Computed values

hydroxylated monoclinic HfO2(-111), with 2.3 terminal OH and 2.3 bridging OH per nm², Cl atom (bonded to H, and to Hf of the surface; donating an H bond to O) of intact adsorbed HCl, coverage 0.76 per nm² by r²SCAN on r²SCAN+rVV10 geometries (remark: at best metastable, as a reacted form is lower) -> initial-state Bader charge of Cl (no core hole) -0.43 e, Bader charge of Cl with the core hole (hole charge included) 0.18 e, Bader electron gain ΔN of the adsorbate in response to core ionization (overestimates the transferred charge) 0.19
polar orthorhombic HfO<sub>2</sub> (space group Pca2_1) with 3.12% of the cations replaced by Al and 3.12% by Ta, σ = 0, one Hf<sub>30</sub>AlTaO<sub>64</sub> SQS supercell, coherent polarization reversal with polar/spacer layer exchange by PBEsol (remark: the same calculation in r2SCAN+rVV10 missed its lab check; real films switch at far lower fields) -> intrinsic coercive field for forward switching, from the steepest slope of the energy path 12.6 MV/cm, E<sub>c</sub>,int from the path's maximum slope, backward direction 12.5 MV/cm